We ran r²SCAN+rVV10 on ScIrCoB2 (I-4m2) and found that its N(E) within ~0.2 eV of E_F is 0.422 states/eV per atom.